DFT results

DFT-r2SCAN predicts that Ag5Co2La4 [#10] has a net magnetization of 0.049 T and a degree of spin polarisation at the Fermi energy of -19 %.

DFT-r2SCAN predicts that Sc4RhBi [P21/m] has a net magnetization of 0.16 T and a degree of spin polarisation at the Fermi energy of 14 %.